Compound	Symmetry	Functional	Hole mass (harmonic mean over directions) [m_e]
Sc2O2S	I4/mmm	rSCAN	0.638